First-principles data

PBEsol ΔSCF on r2SCAN+rVV10 geometries predicts that a surface Hf atom (bonded to 4 O and 2 F, and to N of the adsorbate; 1.0 Å below the adsorbate-free surface's top heavy atom) beside intact adsorbed N2H4 on fluorinated monoclinic HfO2(001), with 7.6 bridging F per nm² (coverage 0.95 per nm²) (remark: its lab check passed, but had no case like this; one of several forms of this termination; the surface is metastable, as it has a lower form; less sure for a transition metal in a compound) has a core-level Hf 4f7/2 binding-energy shift (relative to the substrate's own line) of 0.12 eV.